Calculated properties

According to mBEEF, Sc3Co2Zn (P4/mmm) has a density of states within about 0.2 eV of the Fermi level of 0.500 states/eV per atom.

According to r²SCAN-L, a neutral Cu monovacancy (V(Cu)) in Pd3CuZn2 (P4/mmm) (simulation box of 24 atoms) has a density of states within about 0.4 eV of the Fermi level of 0.284 states/eV per atom.

According to HSEsol+SOC, the (1 0 0) surface of La3Ir (Pnma) (3.7-Å-thick slab) (remark: doubtful: it includes the strain energy of another functional's geometry) has a surface energy of 1.1 J/m².

According to SevenNet-0 (machine-learned potential), Ca2MgInO (P4/mmm) (remark: doubtful: it relaxed to a cell whose proportions differ from the given one's by over 8%) has a formation energy of -1.3 eV per atom.

At the HSE06 level, Nb6ON5 (I4/mmm) shows a calculated band gap of 0.0 eV.

At the SevenNet-l3i5+D3(BJ) (machine-learned potential) level, ordered GaSe0.5S0.5 (R3m) shows a volume of 23 Å³ per atom.

At the r2SCAN level, the (1 0 0) surface of ordered Cd0.8Zn0.2S (Imm2) (4.0-Å-thick slab) shows an ionization energy of 6.2 eV.

According to r2SCAN, IrCo3Si2 (Pmc21) has a magnetic moment of 0.4 μB per atom.

At the HSE06 level, a neutral Ca vacancy (next to 8 Ca and 6 In) in Ca4In3 (R-3) (28-atom cell, In-rich) (remark: doubtful: it includes the strain energy of another functional's geometry) shows a formation energy of -0.4 eV.

At the PET-MAD-S 1.6 (machine-learned potential) level, a substitutional As impurity at the Sn site (As(Sn)) (site 3 of 3) in AuCu7Sn8 (P2/m) (on 1 of 16 sublattice sites) shows a substitution energy of 0.2 eV.

At the r2SCAN level, Pb4CdTe5 (Immm) shows a formation energy of -0.5 eV per atom.

According to PBEsol, the (10-10) surface of Ta10Ge7 (P-31m) (13.4 Å film) has a surface energy of 2.1 J/m².